Simulation summary

- β-Si3N4, As incorporated on the Si sublattice (AsSi), charge -2, spin 1/2, about C1 symmetry, nucleus: As with 2 N at 1.88 to 1.91 Å, part of the defect and with the most spin: r²SCAN on HSE06 geometries (remark: this charge is never the stable one; the sign means little, as η is near 1) ⁷⁵As nuclear quadrupole coupling constant 175 MHz